First-principles data

formula & space group & system & functional & remark & result \\
\hline
CaRh2Al2 & P4/nmm & - & LDA & - & DOS within ~0.2 eV of E$_{F}$ 0.375 states/eV per atom \\
PtNiAgAl$_{3}$ & P3m1 & - & r2SCAN & doubtful & DOS within ~0.2 eV of E$_{F}$ 0.350 states/eV per atom \\
Ag$_{2}$CuIn$_{4}$ & C2/m & - & HSE06 & - & DOS within ~0.2 eV of E$_{F}$ 0.327 states/eV per atom \\
Cs$_{2}$TcBr$_{6}$ & Fm$\bar{3}$m & (110) surface, 3.7 Å thin film & r2SCAN+SOC & doubtful: the average over energy may be far from the value at the Fermi level itself, and can even change the other way & DOS within ~0.2 eV of E$_{F}$ 1.507 states/eV per atom \\
PtPdAgB & R3m & (11$\bar{2}$0) surface, 4.6 Å thin film & r2SCAN+SOC & - & DOS within ~0.2 eV of E$_{F}$ 0.407 states/eV per atom \\
Fe$_{5}$Pt$_{5}$Pd$_{2}$ & C2/m & (100) surface, 12.1 Å thin film & MS1 & - & DOS within ~0.2 eV of E$_{F}$ 0.690 states/eV per atom; spin polarisation near the Fermi level -34.07 %; maximum local spin moment 3.310 Bohr magnetons \\
ZrTiGeSi3 & C2 & (100) surface, 6.5 Å film & PBEsol & - & DOS within ~0.2 eV of E$_{F}$ 0.601 states/eV per atom \\
Zr$_{3}$Ta$_{2}$C$_{5}$ & - & film, in (100) orientation,, around 14 Å thick, {211} surface in the parent cubic setting, substitutional Mo on the outermost Ta sites & r2SCAN & - & DOS within ~0.2 eV of E$_{F}$ 0.320 states/eV per atom \\
TiAl5 & C2/m & (010) surface, 12.8 Å film & PBEsol & - & DOS within ~0.2 eV of E$_{F}$ 0.585 states/eV per atom \\
Au$_{2}$Cu & I4/mmm & (001) surface, 21.9 Å thin film & AM05 & - & DOS within ~0.2 eV of E$_{F}$ 0.259 states/eV per atom \\
YbPb$_{3}$ & - & film, in (111) orientation,, ca. 8 Å thick, outermost lead exchanged for indium & HSE06 & doubtful & DOS within ~0.2 eV of E$_{F}$ 0.492 states/eV per atom \\
Ag$_{6}$Al & R$\bar{3}$ & (0001) surface, 4.7 Å thin film & r2SCAN+SOC & doubtful & DOS within ~0.2 eV of E$_{F}$ 0.307 states/eV per atom \\
Au$_{4}$Ag$_{3}$ & Immm & (010) surface, 10.2 Å thin film & LDA & - & DOS within ~0.2 eV of E$_{F}$ 0.266 states/eV per atom \\
Ag$_{4}$Cu & C2/c & - & vdW-DF & - & DOS within ~0.2 eV of E$_{F}$ 0.251 states/eV per atom \\
BaMg$_{2}$AuSi & I4mm & (100) surface, 4.5 Å thin film & PBEsol & doubtful & DOS within ~0.2 eV of E$_{F}$ 0.652 states/eV per atom \\
Ca$_{2}$Y$_{2}$Au$_{3}$ & R$\bar{3}$m & - & LDA & - & DOS within ~0.2 eV of E$_{F}$ 0.678 states/eV per atom \\